orthorhombic Ba5Mn5O14 in Ama2 / r2SCAN+U / average Bader charge of Ba 1.60 e / average Bader charge of Mn 1.85 e / average Bader charge of O -1.23 e
tetragonal Co5NbSc2Si2 in P4/mbm / DFT-r2SCAN / average Bader charge of Sc 1.60 e / average Bader charge of Nb 1.03 e / average Bader charge of Co -0.81 e / average Bader charge of Si -0.09 e